Simulation summary

r²SCAN run on Sc2AgGa9 (space group P4/mmm) finished: 450 nm reflectance = 75 %, 550 nm reflectance = 76 %, 633 nm reflectance = 76 %, 650 nm reflectance = 76 %
r²SCAN run on Pd2RhS2 (space group Ibam) finished: 450 nm reflectance = 53 %, 550 nm reflectance = 56 %, 633 nm reflectance = 55 %, 650 nm reflectance = 55 %